Computed values

| Formula | Space group | Theory | Result |
|---|---|---|---|
| Y2Pt6Sn | C2/m | DFT (r2SCAN) | C11 251 GPa; C12 116 GPa; C13 113 GPa; C22 258 GPa; C23 140 GPa; C33 220 GPa |
| MoAgZn2 | P4/mmm | DFT (r2SCAN) | interband imaginary permittivity ε″ at 3 eV 18; interband imaginary permittivity ε″ at 5 eV 8.7 |
| NaLa2InSe4 | P2/m | hybrid DFT (HSE06) | calculated bandgap energy 1.1 eV |
| YPd6Ga4 | P-6m2 | DFT (r2SCAN) | worst-axis ρ_0λ 15.6 ×10⁻¹⁶ Ω m² |
| YScCo2Al | Imm2 | DFT (r2SCAN) | EFG V_zz (Y) -5.69 ×10²¹ V/m²; quadrupole asymmetry parameter for yttrium 0.82; EFG V_zz (Sc) -2.98 ×10²¹ V/m²; quadrupole asymmetry parameter for scandium 0.64; magnitude of C_Q(Sc) 15.9 MHz; frequency of the uppermost Sc NQR line 3.25 MHz |
| PtBi4 | I41/a | r²SCAN+rVV10 | C_abs/V of a small sphere in water (400–700 nm) 12 μm²/μm³; C_abs/V of a small sphere in water (700–1350 nm) 3.7 μm²/μm³ |
| BaAg2S2 | Pnma | hybrid DFT (HSE06) | calculated bandgap energy 1.4 eV |
| Fe31Si12 | P321 | DFT (r2SCAN) | per-atom electron population of the occupied Fe(3d) states 6.8; Fe 3d-band center vs. E_F (occupied states) -2.77 eV; per-atom electron population of the occupied Si(3p) states 3.3; Si 3p-band center vs. E_F (occupied states) -4.57 eV |
| Ra3Zr2S7 | I4/mmm | r²SCAN+rVV10 | electron effective mass 0.30 m_0 |
| Rh2Pd | P-3m1 | DFT (r2SCAN) | minimum Rh–Rh interatomic distance 2.64 Å; minimum Pd–Pd interatomic distance 2.71 Å |
| C12H8O10P2W2 | P-1 | r²SCAN with spin–orbit coupling | SOC-induced valence-band spin splitting 0.00 meV; α (VB spin splitting) 0.00 eV Å; conduction-electron spin splitting 0.00 meV; conduction-band spin-splitting constant α 0.00 eV Å |
| Na2Cr(CO3)(PO4) | P21/m | r²SCAN+U | electron effective mass m_e* along the b direction 2.0 m_0 |
| C8H5F6NO4S2 | Fdd2 | r²SCAN+rVV10 | shortest C–H distance 1.08 Å; shortest C–F distance 1.32 Å; minimum C–C interatomic distance 1.39 Å; shortest O–S distance 1.42 Å; shortest C–N distance 1.46 Å |
| UTe4Br5 | P-1 | r²SCAN+rVV10 | conduction-band effective mass along a 8.8 m_0 |
| Hf3NbC4 | Cmmm | DFT (r2SCAN) | reflectivity for light of wavelength 450 nm 40 %; reflectivity for light of wavelength 550 nm 40 %; reflectivity for light of wavelength 633 nm 36 %; reflectivity for light of wavelength 650 nm 35 % |
| CrMn6P4 | P-6m2 | DFT (r2SCAN) | average Cr Bader charge 0.99 e; average Mn Bader charge 0.59 e; average P Bader charge -1.14 e |